First-principles data

## monoclinic ordered Cu2ZnSiS3Te0.5Se0.5 in Pm
DFT-HSE06 results
remark: doubtful: it includes the strain energy of another functional's geometry
mixing enthalpy with respect to Cc Cu2ZnSiS3Te and Cc Cu2ZnSiS3Se: 0.272 meV atom⁻¹